Simulation summary

1. o-Hf₀.₅Zr₀.₅O₂ layer with TiN(111) contacts on both sides and a surplus of 5.6 O atoms per nm², H on O's site (1.2 Å outside the electrode's outer plane that the polarization points away from; nearest its centre are H at 0.0 Å, Ti at 2.0 Å and Ti at 2.0 Å) in a stack: PBEsol on r²SCAN geometries (remark: atoms' shifts narrowly missed their lab check; one small model of the interface; the oxide has a head-to-head domain wall) defect-induced Ti 2p core-level binding energy shift (initial-state approximation, mean of 2 atoms at 2.0 Å from the defect centre) -0.32 eV, initial-state Ti 2p XPS shift produced by the defect at a single atomic site 2.3 Å from its center -0.32 eV, initial-state Zr 3d XPS shift produced by the defect at a single atomic site 2.3 Å from its center -0.11 eV, initial-state N 1s XPS shift produced by the defect at a single atomic site 2.8 Å from its center 0.01 eV, defect-induced N 1s core-level binding energy shift (initial-state approximation, mean of 2 atoms at 2.9 Å from the defect centre) -0.04 eV, initial-state O 1s XPS shift produced by the defect at a single atomic site 2.9 Å from its center 0.11 eV